DFT results

Task: estimate the PBEsol+DMFT result for cubic NiGe [P213, cubic].
Answer: calculated band gap 0.00 eV

Task: estimate the mBJ result for trigonal LaYSn2Sb2O12 [P31m, trigonal].
Answer: mean electron mass 0.81 electron masses